formula	symmetry	method	remark	result
CaAgTeCl	No. 166	PET-OMat-S+D3(BJ) (machine-learned potential)	-	volume 25.8 Å³/atom
ZrSnTaSe4Te2	No. 8	PET-OMAD-S (machine-learned potential)	doubtful: the cell and its end members may not have kept one structure	energy of mixing from Sn2TaSe4Te2 and Zr2TaSe4Te2 in the C2/m structure -2.915 meV/atom